First-principles data

When AgPdTeO6 (P-31c) is calculated with r2SCAN, the magnetic moment is 0.1 μB/atom.

When rhombohedral calcium metagermanate (R-3, rhombohedral) is calculated with HSE06, the magnetic moment is 0.0 μB/atom.

When monoclinic Cs2CuAlCl5F (P21/m, monoclinic) is calculated with HSE06, the magnetic moment is 0.0 μB/atom.

We ran r2SCAN on trigonal MgPt2Al2 (P-3m1, trigonal) and found that its magnetic moment is 0.0 μB/atom.

We ran r2SCAN on tetragonal Mg3V7C8 (I4/m, tetragonal) and found that its magnetic moment is 0.0 μB/atom.

We ran r2SCAN on orthorhombic NaCa5GeAsO2 (Pmma, orthorhombic) and found that its magnetic moment is 0.0 μB/atom.

When hexagonal Mg3OsI8 (P63mc, hexagonal) is calculated with HSE06+D3, the magnetic moment is 0.0 μB/atom.

When hexagonal Li2Nb3O6H (P-6m2, hexagonal) is calculated with r2SCAN, the magnetic moment is 0.0 μB/atom.

We ran r2SCAN on cubic CuAlCr4Te8 (F-43m, cubic) (remark: the magnetic order is undecided) and found that its magnetic moment is 0.0 μB/atom.

We ran r2SCAN on monoclinic PbGe24Si11O72 (P2, monoclinic) and found that its magnetic moment is 0.0 μB/atom.

We ran r2SCAN on cubic Bi4Si3Se12 (I-43d, cubic) and found that its magnetic moment is 0.0 μB/atom.

When tetragonal Ir5B2P (I4/mcm, tetragonal) is calculated with r2SCAN, the magnetic moment is 0.0 μB/atom.